DFT results

## NH3 adsorbed on NH-precovered Ir(211) with 9.1 NH per nm², 1.09 nm² cell
optB88-vdW//rev-vdW-DF2 results
remark: the same calculation in rev-vdW-DF2 missed its lab check on clean surfaces
adsorption energy ΔE_ads (exothermic negative): -0.94 eV
E_ads − E_ads(clean surface), positive if weaker: 0.49 eV